Compound, Space group, System, Functional, Remark, Result
Cs3Br2I, P-3m1, -, rSCAN, -, computed smallest direct gap 4.332 eV
Y4GaPS2, P2/m, -, HSE06, -, density of states within about 0.2 eV of the Fermi level 0.180 states/eV per atom
Ag2HgSiS3Te, Cm, -, MACE-MPA-0 (machine-learned potential), without LO-TO splitting, highest zone-center phonon frequency 443 cm⁻¹
BeCdGe2Bi4, I-4, -, HISS, -, density of states within about 0.2 eV of the Fermi level 0.023 states/eV per atom
Sc4Se3STe2, C2, "biaxial ε_∥ = -2%, (010) plane", HSE06, -, volume 25.9 Å³ per atom
Na2MnSnS4, I-4, same cell size and shape as Na2MnSnSe4, LDA, -, net magnetic moment 0.00 μB per atom
KBa2O6I, Fm-3m, -, HSE06, -, computed smallest direct gap 5.090 eV
ZrIn3, I4/mmm, "biaxial ε_∥ = -1.2%, (001) plane", PET-MAD-S 1.6 (machine-learned potential), without LO-TO splitting, highest zone-center phonon frequency 197 cm⁻¹
BaRu2Sb2, I4/mmm, -, r2SCAN, -, lowest optical phonon at the zone centre (negative if imaginary) 81.57 cm⁻¹; resistivity from phonons at 300 K (in the basal plane) 41.56 μΩ cm; resistivity from phonons at 300 K (along c) 23.79 μΩ cm; electron-phonon coupling constant λ 0.269; electrons' mean free path at 300 K 9.038 nm
CaPt2B2C, I4/mmm, -, PBEsol, without LO-TO splitting, highest zone-center phonon frequency 1363 cm⁻¹
Sr2MgSb2, Cmc21, -0.8% [001] uniaxial strain, PET-MAD-S 1.6 (machine-learned potential), -, "energy relative to the unstrained cell 0.185 meV/atom; uniaxial stress, positive in tension -0.212 GPa"
FrK2F3, P-3m1, -1.2% [0001] uniaxial strain, r2SCAN, -, lattice constant a 3.985 Å; lattice constant c 9.573 Å; density 4.517 g/cm³; mean distance to the nearest neighbour 2.757 Å; shortest distance from F to its first shell of neighbours 2.706 Å; longest distance from F to its first shell of neighbours 3.008 Å
MoPt2Ag, P4/mmm, -, AM05, doubtful: it includes the strain energy of another functional's geometry, formation energy -0.23 eV per atom
Ti3Te4, R-3m, -, r2SCAN+rVV10, -, lowest optical phonon at the zone centre (negative if imaginary) 39.22 cm⁻¹
TiTa2Ge2Si4, C222, -, HSE06, -, computed band gap 0.00 eV
HfZr4, Immm, -, MACE-MPA-0 (machine-learned potential), "doubtful: the cells may differ in a second way, such as a distortion that only some of them made, so their differences needn't come from the stated change", lowest optical phonon at the zone centre (negative if imaginary) 65.39 cm⁻¹